Crystal & Symmetry & Case & Method & Remark & Result & measured \\
\hline
SiGe & Imm2 & - & optB88-vdW & - & volume per atom 22.1 Å³/atom & - \\
Pb$_5$CdTe$_6$ & C2/m & +1.5% uniaxial strain along [010] & DFT (PBE) & without LO-TO splitting & top zone-centre optical mode 111 cm-1 & - \\
CsCrP$_2$Se$_7$ & C2 & +0.5% uniaxial strain along [100] & DFT (PBE) & - & calculated band-gap energy 0.75 eV & - \\
Pt$_2$CuAl & P4/mmm & +1.2% uniaxial strain along [001] & DFT (LDA) & - & frequency of the lowest Γ-point optical mode (negative values denote imaginary frequencies) 95.57 cm-1 & - \\
Fe$_2$Pt$_3$Ni$_3$ & Pmm2 & +1.6% biaxial strain in the (001) plane & EAM (force field) & - & volume per atom 12.4 Å³/atom & - \\
IrPtGeSi & Pm & +3.6% biaxial strain in the (001) plane & PET-OMAD-S (machine-learned potential) & - & volume per atom 15.6 Å³/atom & - \\
WMoS$_2$Te$_2$ & P3m1 & -1.6% uniaxial strain along [1-100] & rev-vdW-DF2 & - & lattice constant a 3.311 angstrom; lattice parameter c 13.32 angstrom; density ρ 7.794 g cm⁻³; avg. NN distance r$_{NN}$ 2.519 angstrom; minimum distance from Mo to its nearest neighbors 2.421 angstrom; largest Mo–ligand distance in the first coordination shell 2.719 angstrom & - \\
zirconium orthosilicate & I4$_1$/a & on the lattice of ZrGeO4 & DFT (PBEsol) & doubtful & electron effective mass m* 3.59 mₑ & - \\
NiSe & Fm-3m & at 3 GPa & DFT (PBEsol) & - & lattice constant a 4.868 angstrom; density ρ 7.925 g cm⁻³; avg. NN distance r$_{NN}$ 2.434 angstrom; Ni-site bond length averaged over the 6 nearest neighbours 2.434 angstrom & NiSe (phase not stated) at ambient pressure: density = 7.2 g/cm³ (300 K) \\
ZrPt$_3$Se$_5$Te$_3$ & P3m1 & - & DFT (PBE) & - & electronic DOS in a window of about ±0.4 eV centered on the Fermi energy 0.335 states/eV per atom & - \\
Cu$_6$TeSe$_5$ & P3m1 & -1% biaxial strain in the (0001) plane & DFT (PBE) & - & lattice constant a 4.000 angstrom; lattice parameter c 18.02 angstrom; density ρ 6.011 g cm⁻³; avg. NN distance r$_{NN}$ 2.413 angstrom; minimum distance from Cu to its nearest neighbors 2.378 angstrom; largest Cu–ligand distance in the first coordination shell 2.537 angstrom & - \\
LaAgOS & P3m1 & -0.8% biaxial strain in the (0001) plane & DFT (PBE) & - & lattice constant a 4.163 angstrom; lattice parameter c 5.878 angstrom; density ρ 5.550 g cm⁻³; avg. NN distance r$_{NN}$ 2.403 angstrom; minimum distance from O to its nearest neighbors 2.403 angstrom; largest O–ligand distance in the first coordination shell 2.403 angstrom & unstrained LaAgOS (P4/nmm): density = 6.3 g/cm³ (directly measured, not from X-ray cell, measured density) \\